Calculated properties

With r²SCAN, we obtain for GaGe5Mn6Zr (space group P-6m2, no. 187) a unit-cell parameter a of 5.096 angstrom and a cell parameter along the c axis of 8.211 angstrom.